Relaxed structures from a DFT study of an O vacancy near the interface of amorphous Al2O3 on β-Ga2O3(-201)

They can include metastable forms and reference structures, such as a clean host or a free molecule. Learned potentials proposed many of the starting structures, and made any amorphous part.

A periodic cell (Al48Ga60O161), relaxed in r2SCAN:
269
Lattice="10.5862 0 0 0.3246 10.5813 0 0 0 25.3893" pbc="T T T"
Al 0.436 9.921 0.009
Ga 5.931 8.665 0.122
Ga 3.656 6.643 0.226
Ga 9.858 2.24 0.331
Ga 7.798 0.127 0.402
Ga 1.691 4.201 0.474
O 3.372 4.839 0.842
O 5.424 6.925 0.793
O 7.601 9.043 1.001
O 0.968 2.634 1.083
O 0.395 5.478 1.097
O 4.751 9.94 1.109
O 9.569 0.445 1.151
O 3.872 1.896 1.246
O 6.192 4.005 1.173
O 8.379 6.106 1.171
O 6.643 1.423 1.262
O 2.592 7.682 1.289
O 10.475 8.474 1.306
O 1.831 10.413 1.308
O 8.799 3.368 1.406
Ga 6.445 5.869 2.024
Ga 4.336 3.746 2.103
Ga 2.066 1.58 2.235
Ga 8.681 8.01 2.183
Ga 3.199 9.261 2.171
Ga 1.03 7.172 2.257
Ga 5.059 0.777 2.423
Ga 7.265 2.882 2.49
Ga 9.375 4.928 2.498
Ga 10.831 10.095 2.615
O 4.938 5.293 3.143
O 7.113 7.348 3.149
O 2.752 3.194 3.163
O 3.308 0.369 3.302
O 5.501 2.508 3.342
O 9.892 6.703 3.265
O 7.665 4.619 3.369
O 2.072 6.016 3.435
O 4.284 8.172 3.418
O 1.482 8.82 3.407
O 9.248 9.434 3.444
O 0.617 1.055 3.483
O 6.455 10.237 3.502
O 8.326 1.747 3.599
O 10.522 3.908 3.574
Ga 3.783 6.482 3.968
Ga 5.983 8.52 4.02
Ga 1.658 4.344 4.08
Ga 7.79 0.085 4.161
Ga 10.008 2.244 4.158
Ga 9.765 6.878 5.14
Ga 3.202 0.513 5.163
Ga 5.387 2.64 5.205
Ga 7.57 4.761 5.22
Ga 1.39 8.95 5.251
O 4.907 0.947 5.717
O 9.279 5.199 5.728
O 0.864 7.272 5.742
O 7.087 3.072 5.754
O 3.079 9.421 5.75
O 4.236 3.839 5.944
O 1.506 4.483 5.941
O 6.421 5.96 5.948
O 3.678 6.598 5.873
O 8.619 8.056 5.946
O 5.872 8.701 5.901
O 7.695 0.254 5.999
O 2.073 1.715 5.961
O 9.884 2.386 6.002
O 10.802 10.167 5.976
Ga 4.114 8.346 6.949
Ga 0.519 1.131 6.989
Ga 8.119 2.025 7.022
Ga 2.695 3.248 6.982
Ga 10.306 4.14 6.992
Ga 4.867 5.378 6.953
Ga 1.917 6.23 6.962
Ga 7.068 7.487 6.964
Ga 9.248 9.586 6.989
Ga 6.269 10.48 6.983
O 9.334 0.776 8.001
O 6.557 1.445 8.011
O 0.941 2.899 7.997
O 8.749 3.571 8.015
O 3.126 5.02 7.995
O 0.369 5.657 8.007
O 5.297 7.119 7.985
O 2.546 7.774 7.96
O 7.479 9.228 7.99
O 4.732 9.885 7.982
O 1.566 0.06 8.209
O 3.743 2.187 8.209
O 5.913 4.318 8.213
O 8.109 6.421 8.208
O 10.295 8.522 8.213
Ga 3.26 0.502 8.769
Ga 5.419 2.649 8.804
Ga 7.597 4.762 8.808
Ga 9.8 6.85 8.792
Ga 1.406 8.959 8.778
Ga 9.226 0.92 9.859
Ga 0.827 3.045 9.858
Ga 3.011 5.156 9.867
Ga 5.211 7.243 9.858
Ga 7.383 9.365 9.856
O 0.342 1.356 10.395
O 2.528 3.472 10.415
O 4.704 5.578 10.445
O 6.904 7.684 10.415
O 9.076 9.814 10.404
O 3.159 0.629 10.625
O 8.058 2.124 10.608
O 10.26 4.246 10.632
O 4.042 8.421 10.634
O 1.301 9.095 10.632
O 6.216 10.572 10.601
O 5.307 2.788 10.669
O 7.506 4.903 10.669
O 1.87 6.347 10.675
O 9.709 7.001 10.654
Ga 1.396 0.277 11.614
Ga 6.514 1.532 11.633
Ga 8.693 3.67 11.641
Ga 4.685 9.968 11.626
Ga 3.566 2.425 11.684
Ga 5.716 4.543 11.739
Ga 0.295 5.779 11.684
Ga 7.926 6.643 11.715
Ga 2.503 7.864 11.694
Ga 10.127 8.747 11.651
O 2.013 1.814 12.618
O 10.746 10.294 12.619
O 4.781 1.171 12.699
O 6.958 3.301 12.719
O 4.144 3.976 12.738
O 6.359 6.079 12.695
O 8.571 8.193 12.652
O 2.931 9.614 12.666
O 7.545 0.45 12.825
O 9.737 2.576 12.797
O 9.165 5.436 12.759
O 0.744 7.567 12.772
O 5.718 8.896 12.849
O 1.336 4.701 12.868
O 3.503 6.838 13.032
Ga 9.245 0.899 13.331
Ga 0.84 3.01 13.349
Ga 7.403 9.351 13.428
Ga 5.226 7.253 13.544
Ga 2.962 5.165 13.561
Al 2.872 9.753 14.432
Al 4.754 1.211 14.492
Al 6.971 3.404 14.516
Al 9.189 5.539 14.592
Al 0.62 7.711 14.585
O 6.36 1.797 15.01
O 8.609 3.888 15.003
O 4.524 10.175 14.954
O 1.359 0.276 15.098
O 0.252 6.045 15.063
O 9.125 0.988 15.169
O 3.581 2.334 15.237
O 0.783 2.945 15.17
O 5.808 4.582 15.196
O 2.228 8.278 15.165
O 8.082 6.751 15.278
O 7.312 9.536 15.26
O 2.874 4.987 15.435
O 5.418 7.378 15.376
O 10.053 8.809 15.392
Al 1.916 1.757 15.926
Al 4.262 3.903 15.886
Al 7.385 0.721 16.128
Al 6.573 6.096 16.109
Al 10.591 10.409 16.13
Al 9.681 2.799 16.159
Al 5.627 9.078 16.185
Al 8.523 8.313 16.431
Al 1.277 5.278 16.476
O 10.305 4.338 17.005
Al 2.369 8.4 16.982
O 5.733 0.174 17.101
O 0.193 1.472 17.056
O 8.13 2.232 17.097
O 8.764 10.16 17.248
O 1.465 6.921 17.324
O 3.991 9.119 17.268
O 6.789 8.189 17.371
O 1.101 9.585 17.431
O 2.681 1.137 17.494
O 4.603 3.736 17.534
O 9.311 7.206 17.718
Al 4.145 0.206 17.893
O 1.9 4.398 18.041
Al 1.147 0.561 18.23
Al 8.147 5.806 18.182
Al 3.504 4.211 18.726
Al 10.705 4.268 18.743
Al 0.285 7.464 18.693
Al 7.724 0.256 18.797
Al 8.054 2.695 18.817
O 8.751 4.273 19.013
Al 6.635 8.138 19.13
O 6.61 1.736 19.224
O 9.02 1.269 19.556
O 0.191 5.871 19.599
O 2.12 8.04 19.613
O 4.336 0.446 19.657
O 4.072 5.577 19.711
O 7.489 6.663 19.673
O 4.943 8.305 19.74
O 7.624 9.47 19.804
O 1.052 0.293 19.898
O 0.494 2.947 19.885
O 10.273 8.664 19.917
O 3.477 2.962 20.029
Al 3.56 7.2 20.151
Al 5.177 2.105 20.26
Al 10.416 1.407 20.803
Al 1.229 9.235 20.765
Al 4.407 9.709 20.778
Al 1.946 3.061 20.875
O 5.842 3.71 20.984
Al 9.008 9.357 21.044
Al 4.984 5.279 21.314
Al 0.311 5.798 21.334
Al 7.952 6.368 21.356
O 1.65 4.649 21.723
O 2.877 9.49 21.744
O 4.041 6.872 21.838
O 10.474 10.312 21.784
O 9.228 5.186 21.86
O 5.368 1.476 21.971
O 1.517 1.816 21.979
O 6.363 6.227 22.044
O 0.862 7.306 22.026
O 8.622 7.885 21.996
O 5.504 9.311 22.097
O 9.404 2.208 22.2
O 8.097 10.493 22.291
Al 6.116 0.068 22.746
Al 5.596 3.131 22.767
O 4.274 4.393 22.76
Al 5.448 7.623 22.825
Al 8.864 3.725 22.919
Al 9.212 0.64 23.185
Al 2.643 4.75 23.2
O 7.173 3.709 23.524
Al 3.084 9.409 23.541
Al 1.715 1.709 23.69
Al 0.967 7.348 23.746
Al 8.594 8.19 23.757
O 6.873 7.917 24.005
O 3.033 0.522 24.112
O 2.062 3.39 24.179
O 2.193 6.125 24.245
O 4.245 8.166 24.199
O 1.502 8.948 24.242
O 0.198 1.007 24.33
O 9.863 6.985 24.288
O 5.254 2.404 24.413
O 9.753 4.085 24.428
O 9.399 9.682 24.355
O 6.185 10.485 24.506
O 8.228 1.638 24.651
Al 4.469 0.959 25.151
Al 6.796 2.865 25.162
Al 9.583 5.593 25.328

A periodic cell (Al48Ga60O161, charge +2), relaxed in HSE06:
269
Lattice="10.5862 0 0 0.3246 10.5813 0 0 0 25.3893" pbc="T T T"
Al 0.448 9.93 0.033
Ga 5.96 8.684 0.142
Ga 3.665 6.656 0.231
Ga 7.827 0.15 0.442
Ga 9.868 2.258 0.36
Ga 1.672 4.244 0.407
O 3.361 4.854 0.797
O 5.436 6.947 0.785
O 7.602 9.076 1.028
O 0.987 2.673 1.058
O 0.385 5.514 1.067
O 4.746 9.955 1.109
O 9.585 0.473 1.176
O 3.87 1.909 1.246
O 6.195 4.013 1.163
O 8.376 6.132 1.179
O 6.643 1.438 1.262
O 2.597 7.693 1.289
O 10.475 8.495 1.319
O 1.833 10.428 1.316
O 8.815 3.385 1.43
Ga 6.448 5.891 2.021
Ga 4.325 3.769 2.079
Ga 2.064 1.612 2.228
Ga 1.028 7.19 2.245
Ga 8.682 8.03 2.196
Ga 3.198 9.28 2.169
Ga 5.054 0.802 2.424
Ga 7.262 2.907 2.484
Ga 9.373 4.949 2.488
Ga 10.836 10.117 2.631
O 4.923 5.318 3.113
O 2.753 3.221 3.156
O 7.107 7.371 3.153
O 3.305 0.393 3.301
O 5.5 2.529 3.339
O 9.889 6.719 3.268
O 7.66 4.641 3.37
O 2.065 6.041 3.437
O 4.277 8.196 3.426
O 1.479 8.84 3.41
O 0.612 1.09 3.481
O 9.247 9.461 3.453
O 6.445 10.264 3.514
O 8.312 1.776 3.616
O 10.515 3.939 3.587
Ga 3.777 6.503 3.953
Ga 5.977 8.545 4.011
Ga 1.655 4.367 4.068
Ga 7.783 0.11 4.159
Ga 9.998 2.274 4.152
Ga 9.771 6.88 5.137
Ga 3.201 0.526 5.153
Ga 5.391 2.647 5.194
Ga 7.573 4.768 5.214
Ga 1.389 8.959 5.246
O 4.897 0.965 5.728
O 9.271 5.215 5.748
O 7.078 3.091 5.773
O 0.859 7.289 5.755
O 3.069 9.444 5.759
O 1.515 4.496 5.943
O 3.684 6.608 5.871
O 5.873 8.707 5.903
O 7.692 0.255 6.006
O 2.078 1.717 5.984
O 9.876 2.4 6.01
O 4.251 3.84 5.968
O 6.433 5.955 5.978
O 8.629 8.047 5.972
O 10.807 10.166 6.002
Ga 4.868 5.386 6.942
Ga 4.112 8.356 6.927
Ga 0.508 1.147 6.976
Ga 8.114 2.04 7.023
Ga 2.692 3.263 6.967
Ga 10.298 4.153 6.996
Ga 1.918 6.239 6.957
Ga 7.069 7.492 6.956
Ga 9.24 9.593 6.979
Ga 6.265 10.486 6.973
O 9.321 0.79 8.013
O 6.554 1.455 8.008
O 0.93 2.92 8.004
O 8.734 3.59 8.042
O 3.134 5.042 8.005
O 0.361 5.67 8.009
O 5.293 7.133 7.984
O 2.541 7.792 7.956
O 7.464 9.225 8.004
O 4.721 9.899 7.977
O 1.537 0.091 8.23
O 3.728 2.221 8.229
O 10.265 8.54 8.242
O 5.894 4.351 8.27
O 8.081 6.446 8.271
Ga 3.245 0.526 8.717
Ga 1.387 8.977 8.731
Ga 5.419 2.657 8.779
Ga 7.584 4.779 8.831
Ga 9.793 6.856 8.785
Ga 5.21 7.253 9.825
Ga 9.22 0.921 9.856
Ga 0.818 3.059 9.85
Ga 3.033 5.156 9.862
Ga 7.379 9.351 9.854
O 0.322 1.382 10.431
O 2.512 3.491 10.439
O 9.053 9.826 10.445
O 4.708 5.621 10.524
O 6.869 7.69 10.506
O 5.903 0.019 10.567
O 3.141 0.658 10.595
O 1.846 6.33 10.643
O 4.054 8.43 10.633
O 1.273 9.101 10.608
O 8.077 2.133 10.652
O 5.335 2.791 10.662
O 10.239 4.242 10.655
O 9.687 6.984 10.671
O 7.465 4.941 10.751
Ga 4.662 10.042 11.534
Ga 1.384 0.287 11.6
Ga 6.519 1.522 11.614
Ga 2.444 7.89 11.585
Ga 3.568 2.424 11.658
Ga 8.71 3.656 11.678
Ga 5.736 4.495 11.722
Ga 0.302 5.762 11.675
Ga 7.97 6.639 11.723
Ga 10.111 8.741 11.655
O 2.042 1.79 12.648
O 2.91 9.611 12.635
O 10.756 10.277 12.63
O 4.779 1.207 12.697
O 4.175 3.969 12.689
O 8.556 8.177 12.685
O 7.562 0.476 12.84
O 6.984 3.323 12.768
O 9.145 5.404 12.816
O 0.689 7.523 12.764
O 5.726 9.043 12.755
O 9.754 2.583 12.863
O 1.319 4.675 12.878
O 3.404 6.858 12.89
O 6.337 6.129 13.012
Ga 9.271 0.893 13.332
Ga 5.02 7.493 13.273
Ga 0.876 2.978 13.383
Ga 2.99 5.154 13.439
Ga 7.41 9.384 13.392
Al 2.827 9.735 14.393
Al 4.721 1.201 14.497
Al 7.014 3.271 14.553
Al 9.273 5.408 14.635
Al 0.596 7.626 14.568
Al 6.453 6.11 14.906
O 4.474 10.161 14.923
O 6.36 1.699 15.009
O 8.65 3.794 15.118
O 0.29 5.954 15.143
O 5.358 7.463 15.122
O 2.213 8.218 15.102
O 1.34 0.191 15.186
O 9.141 0.951 15.18
O 0.823 2.831 15.213
O 5.831 4.474 15.227
O 7.312 9.456 15.239
O 2.991 5.063 15.252
O 8.085 6.549 15.341
O 3.635 2.312 15.403
O 10.027 8.727 15.383
Al 1.961 1.666 16.002
Al 7.35 0.604 16.119
Al 4.175 3.933 16.094
Al 10.542 10.314 16.143
Al 9.74 2.632 16.181
Al 5.626 9.013 16.154
Al 8.466 8.29 16.44
Al 1.487 5.151 16.464
Al 2.46 8.255 16.869
O 5.693 0.096 17.064
O 0.138 1.285 17.138
O 8.022 2.14 17.094
O 10.617 4.1 17.163
O 4.024 8.995 17.222
O 8.764 10.13 17.224
O 6.786 8.073 17.337
O 2.836 4.178 17.413
O 1.621 6.77 17.354
O 2.648 0.959 17.543
O 1.093 9.332 17.501
O 5.348 3.716 17.705
O 9.446 7.318 17.672
Al 4.143 0.07 17.92
Al 7.023 3.151 18.175
Al 1.124 0.372 18.298
O 8.357 4.336 18.612
Al 0.484 7.767 18.554
Al 8.757 6.1 18.697
Al 7.809 0.406 18.819
Al 10.167 3.972 18.829
Al 3.947 4.132 18.751
Al 6.623 8.199 19.101
O 6.618 1.78 19.217
O 10.378 5.677 19.518
O 4.359 0.393 19.669
O 4.197 5.57 19.69
O 7.534 6.754 19.739
O 2.082 7.888 19.653
O 4.918 8.3 19.718
O 7.556 9.543 19.713
O 0.421 2.831 19.828
O 9.124 0.656 19.9
O 3.488 2.909 19.943
O 10.295 8.591 19.933
O 1.152 0.137 19.964
Al 3.589 7.161 20.153
Al 5.184 2.004 20.317
Al 1.924 3.048 20.772
Al 4.404 9.674 20.814
Al 10.508 1.239 20.922
Al 1.209 9.081 20.915
Al 9.039 9.584 20.914
O 5.79 3.675 20.952
Al 0.239 5.802 21.271
Al 5.005 5.266 21.361
Al 7.941 6.491 21.479
O 1.62 4.664 21.571
O 9.174 5.205 21.843
O 4.048 6.83 21.831
O 2.9 9.392 21.78
O 1.55 1.824 21.927
O 10.584 10.219 21.936
O 5.363 1.434 21.996
O 0.845 7.29 21.983
O 8.632 8.018 21.955
O 6.357 6.223 22.09
O 5.531 9.285 22.091
O 9.469 2.192 22.233
O 8.123 10.533 22.328
O 4.228 4.349 22.723
Al 6.14 0.034 22.772
Al 5.565 3.096 22.779
Al 8.848 3.698 22.93
Al 5.44 7.629 22.858
Al 2.591 4.761 23.116
Al 9.235 0.642 23.242
O 7.146 3.672 23.49
Al 3.074 9.395 23.581
Al 1.708 1.716 23.663
Al 0.938 7.347 23.727
Al 8.6 8.287 23.713
O 6.889 7.952 23.996
O 3.021 0.523 24.098
O 2.001 3.416 24.102
O 2.15 6.111 24.186
O 9.831 7.025 24.245
O 4.232 8.141 24.199
O 1.49 8.93 24.251
O 0.216 1.019 24.35
O 5.236 2.396 24.418
O 9.711 4.139 24.418
O 9.394 9.724 24.413
O 6.164 10.479 24.512
O 8.244 1.667 24.681
Al 4.455 0.949 25.158
Al 6.782 2.855 25.162
Al 9.559 5.646 25.314

A periodic cell (Al48Ga60O161, charge +1, net moment 1 μB), relaxed in HSE06:
269
Lattice="10.5862 0 0 0.3246 10.5813 0 0 0 25.3893" pbc="T T T"
Al 0.437 9.921 0.026
Ga 5.949 8.677 0.123
Ga 3.654 6.649 0.225
Ga 7.811 0.137 0.426
Ga 9.856 2.238 0.352
Ga 1.664 4.228 0.427
O 3.352 4.846 0.808
O 5.428 6.936 0.77
O 7.586 9.069 1.024
O 0.969 2.659 1.065
O 0.374 5.504 1.06
O 4.74 9.951 1.103
O 9.574 0.457 1.166
O 3.862 1.902 1.243
O 6.187 4.009 1.161
O 8.371 6.127 1.167
O 6.637 1.431 1.26
O 2.592 7.687 1.29
O 10.469 8.486 1.313
O 1.825 10.421 1.316
O 8.798 3.379 1.403
Ga 6.438 5.885 2.013
Ga 4.32 3.761 2.081
Ga 2.058 1.601 2.229
Ga 1.022 7.187 2.25
Ga 8.674 8.024 2.185
Ga 3.195 9.274 2.167
Ga 5.049 0.794 2.42
Ga 7.256 2.899 2.481
Ga 9.367 4.943 2.473
Ga 10.829 10.109 2.626
O 4.918 5.314 3.11
O 7.1 7.363 3.143
O 2.742 3.214 3.151
O 3.3 0.386 3.301
O 5.493 2.523 3.336
O 9.883 6.714 3.26
O 7.658 4.633 3.36
O 2.06 6.031 3.43
O 4.275 8.187 3.418
O 1.471 8.834 3.411
O 9.239 9.455 3.444
O 0.605 1.081 3.476
O 6.442 10.257 3.509
O 8.313 1.767 3.602
O 10.509 3.928 3.569
Ga 3.772 6.497 3.954
Ga 5.974 8.537 4.011
Ga 1.645 4.359 4.067
Ga 7.78 0.105 4.157
Ga 9.995 2.267 4.152
Ga 9.762 6.88 5.134
Ga 3.199 0.521 5.158
Ga 5.386 2.646 5.195
Ga 7.568 4.766 5.209
Ga 1.386 8.956 5.251
O 4.899 0.961 5.72
O 9.27 5.208 5.73
O 0.855 7.281 5.743
O 7.079 3.083 5.756
O 3.07 9.434 5.752
O 1.503 4.487 5.936
O 3.675 6.604 5.864
O 5.87 8.707 5.897
O 7.693 0.26 6
O 2.075 1.713 5.981
O 9.879 2.392 6.003
O 4.239 3.838 5.956
O 6.425 5.958 5.959
O 8.623 8.053 5.962
O 10.805 10.165 6.001
Ga 4.863 5.385 6.941
Ga 4.108 8.356 6.938
Ga 0.511 1.141 6.989
Ga 8.113 2.034 7.019
Ga 2.689 3.257 6.973
Ga 10.297 4.148 6.99
Ga 1.909 6.237 6.955
Ga 7.063 7.492 6.955
Ga 9.24 9.592 6.987
Ga 6.263 10.489 6.976
O 9.323 0.79 8.015
O 6.552 1.455 8.009
O 0.929 2.913 8.003
O 8.738 3.581 8.018
O 3.117 5.034 7.989
O 0.355 5.669 8.002
O 5.287 7.133 7.976
O 2.533 7.789 7.951
O 7.467 9.238 7.994
O 4.721 9.901 7.976
O 1.549 0.079 8.233
O 3.732 2.207 8.225
O 5.901 4.334 8.229
O 8.09 6.435 8.231
O 10.274 8.536 8.236
Ga 3.25 0.518 8.754
Ga 5.415 2.658 8.792
Ga 7.587 4.771 8.807
Ga 9.787 6.856 8.79
Ga 1.391 8.971 8.763
Ga 5.2 7.258 9.835
Ga 9.22 0.924 9.867
Ga 0.818 3.056 9.857
Ga 3.009 5.162 9.852
Ga 7.373 9.373 9.851
O 0.326 1.377 10.425
O 2.515 3.488 10.423
O 4.694 5.602 10.448
O 6.88 7.702 10.435
O 9.054 9.827 10.432
O 5.898 0.005 10.621
O 3.151 0.652 10.624
O 4.039 8.444 10.62
O 1.28 9.101 10.63
O 8.074 2.119 10.676
O 5.329 2.791 10.667
O 10.246 4.24 10.656
O 7.5 4.9 10.684
O 1.854 6.343 10.664
O 9.687 6.993 10.666
Ga 1.383 0.294 11.623
Ga 2.477 7.886 11.636
Ga 4.665 10 11.598
Ga 6.506 1.54 11.651
Ga 3.566 2.432 11.666
Ga 8.695 3.672 11.676
Ga 5.733 4.544 11.713
Ga 0.287 5.774 11.678
Ga 7.92 6.642 11.707
Ga 10.109 8.748 11.66
O 2.022 1.821 12.645
O 10.732 10.303 12.629
O 4.771 1.21 12.722
O 4.168 3.976 12.693
O 6.349 6.089 12.71
O 8.549 8.188 12.668
O 2.906 9.627 12.659
O 6.96 3.341 12.784
O 9.142 5.426 12.797
O 0.707 7.546 12.773
O 5.697 8.957 12.83
O 7.534 0.479 12.874
O 9.735 2.609 12.879
O 1.319 4.697 12.868
O 3.472 6.869 12.938
Ga 9.245 0.918 13.34
Ga 0.859 3.012 13.389
Ga 2.988 5.174 13.441
Ga 5.173 7.305 13.4
Ga 7.387 9.371 13.395
Al 2.835 9.749 14.42
Al 4.718 1.263 14.514
Al 6.939 3.43 14.578
Al 9.193 5.494 14.61
Al 0.604 7.649 14.574
O 4.478 10.212 14.946
O 6.337 1.806 15.047
O 1.352 0.266 15.145
O 0.236 5.99 15.125
O 2.197 8.255 15.146
O 9.131 0.985 15.192
O 0.805 2.917 15.225
O 8.593 3.885 15.155
O 5.346 7.457 15.246
O 2.932 5.084 15.257
O 8.081 6.693 15.349
O 7.289 9.5 15.251
O 3.614 2.363 15.403
O 5.791 4.627 15.363
O 10.044 8.783 15.366
Al 6.464 6.268 15.947
Al 1.934 1.732 16.008
Al 7.366 0.657 16.096
Al 4.129 3.98 16.11
Al 5.558 9.102 16.117
Al 10.606 10.368 16.12
Al 9.717 2.712 16.213
Al 1.425 5.172 16.445
Al 8.539 8.363 16.407
Al 2.361 8.308 16.946
O 5.675 0.09 17.096
O 0.143 1.368 17.117
O 8.011 2.153 17.125
O 10.562 4.163 17.185
O 3.971 9.04 17.236
O 8.727 10.137 17.221
O 6.728 7.97 17.313
O 2.803 4.215 17.426
O 1.537 6.784 17.356
O 1.079 9.464 17.435
O 2.639 1.034 17.549
O 9.339 7.249 17.682
O 5.305 3.685 17.762
Al 4.103 0.105 17.929
Al 6.997 3.145 18.206
Al 8.132 6.073 18.213
Al 1.103 0.426 18.281
O 8.323 4.339 18.685
Al 0.347 7.427 18.706
Al 7.785 0.416 18.799
Al 3.901 4.135 18.772
Al 10.149 4.148 18.877
Al 6.554 8.23 19.11
O 6.597 1.772 19.239
O 10.619 5.755 19.546
O 2.068 7.887 19.644
O 4.328 0.416 19.679
O 4.176 5.577 19.704
O 7.411 6.747 19.668
O 4.868 8.327 19.714
O 7.527 9.546 19.686
O 0.362 2.909 19.849
O 9.098 0.647 19.89
O 10.286 8.584 19.917
O 1.133 0.183 19.95
O 3.45 2.924 19.974
Al 3.563 7.166 20.168
Al 5.157 2.014 20.323
Al 1.877 3.07 20.782
Al 4.375 9.693 20.815
Al 10.472 1.263 20.902
Al 1.196 9.108 20.858
Al 9.033 9.571 20.878
O 5.773 3.678 20.96
Al 0.276 5.802 21.301
Al 5.007 5.277 21.364
Al 7.951 6.466 21.361
O 1.637 4.659 21.638
O 9.184 5.189 21.787
O 4.06 6.843 21.837
O 2.878 9.408 21.771
O 1.516 1.835 21.93
O 8.616 7.992 21.9
O 10.57 10.223 21.915
O 5.356 1.44 22.002
O 0.86 7.296 22.001
O 6.382 6.227 22.058
O 5.517 9.294 22.079
O 9.438 2.183 22.227
O 8.113 10.502 22.32
Al 6.132 0.034 22.764
Al 5.567 3.103 22.784
O 4.255 4.377 22.759
Al 5.458 7.63 22.839
Al 8.845 3.707 22.904
Al 9.228 0.625 23.223
Al 2.612 4.749 23.154
O 7.15 3.673 23.49
Al 3.072 9.395 23.569
Al 1.698 1.712 23.658
Al 0.946 7.349 23.734
Al 8.599 8.275 23.657
O 6.892 7.955 23.98
O 3.018 0.523 24.09
O 2.017 3.4 24.128
O 2.167 6.117 24.204
O 9.831 7.022 24.228
O 4.242 8.153 24.191
O 0.206 1.013 24.346
O 1.496 8.931 24.26
O 5.239 2.396 24.422
O 9.71 4.146 24.391
O 9.391 9.706 24.395
O 6.16 10.479 24.506
O 8.234 1.651 24.674
Al 4.451 0.95 25.153
Al 6.789 2.853 25.161
Al 9.553 5.644 25.296
